Simulation summary

When C on B's site next to N on B's site in h-BN [P63/mmc] (at the measured lattice, charge 0, spin 1/2, about C1 symmetry, nucleus: B with 3 N at 1.46 to 1.48 Å, 2.5 Å from the atom with the most spin) is calculated with HSE06 (remark: in a test radical the isotropic part was over 25% off the all-electron value), the boron-11 hyperfine tensor eigenvalue closest to zero is 9.03 MHz, the intermediate-magnitude principal value of the ¹¹B hyperfine tensor is 11.7 MHz, the ¹¹B hyperfine tensor eigenvalue of largest magnitude is 19.6 MHz and the core contribution to A<sub>iso</sub>(¹¹B) is -4.37 MHz.